| Formula | Space group | Functional | Lowest optical phonon at the zone centre (negative if imaginary) [cm⁻¹] |
|---|---|---|---|
| Cu₂WS₂Se₂ | P2 | PET-OMat-S+D3(BJ) (machine-learned potential) | 78.47 |
| Sb₃GaSe₄Te₂ | Cm | PET-MAD-S 1.6+D3(BJ) (machine-learned potential) | -32.56 |